Simulation summary

According to DFT (PBEsol), diffusion of the Al self-interstitial along the coincidence interface of Al-terminated θ-CuAl2(001) with O-terminated α-quartz SiO2(0001) (surface cell ratio 3:5, misorientation 15°, ε1 = 3.5% and ε2 = -0.4% in SiO2) (remark: the same calculation in r2SCAN missed its lab check; an idealized interface; the defect's lowest form includes an antisite, and might come apart) has a ΔE_seg (reference: same defect in bulk CuAl2, negative = segregation favored) of -1.32 eV.

According to r2SCAN+rVV10, diffusion of the Cu self-interstitial along the coincidence interface of Al-terminated θ-CuAl2(001) with two sheets of graphene (surface cell ratio 3:20, relative rotation 15°, residual graphene strain 3.5% / -0.4%) (remark: the same calculation in r2SCAN missed its lab check; an idealized interface) has a ΔE_seg (reference: same defect in bulk CuAl2, negative = segregation favored) of -0.62 eV.

According to RPBE, diffusion of the Cu self-interstitial along the metastable form of the coincidence interface of Al-terminated θ-CuAl2(001) with Ta-terminated WC-type TaN(0001) (matched at 3:15 surface cells, rotated by 15°, TaN strained by 0.1% and -3.7%) (remark: the same calculation in r2SCAN missed its lab check; an idealized interface; the clean interface may be only metastable) has a ΔE_seg (reference: same defect in bulk CuAl2, negative = segregation favored) of -1.00 eV.

At the DFT (PBEsol) level, diffusion of the interstitial O along the (211) twin boundary in θ-CuAl2 (remark: not checked against measurements) shows a ΔE_seg (reference: same defect in bulk CuAl2, negative = segregation favored) of -0.41 eV.